According to r2SCAN+rVV10, the Al(111) (Fm-3m)/YGa2(0001) (P6/mmm) interface has a work of separation of 2.35 J m-2, a minimum distance across the interface d_min of 2.89 Å and a contact potential Vc of 0.280 eV.